DFT results

At the r2SCAN+rVV10 level, one NO molecule in phosphosilicate glass with one P to eight Si (modelled as Si32P4O74) (at one cell's lowest site, centred 2.77 Å from the nearest atom of the undisturbed glass, closest contact N to O 2.64 Å, at rest) (remark: the glass is a bond-switching model; the search can miss sites where the gas takes an electron or reacts) shows a net molecular charge (Bader) of -0.02 e, a guest-to-free-molecule spin moment ratio of 0.97, an internuclear distance of the molecule's bond of 1.167 Å, a maximum atomic displacement of the glass of 0.20 Å and a distortion energy of the glass matrix of 0.01 eV.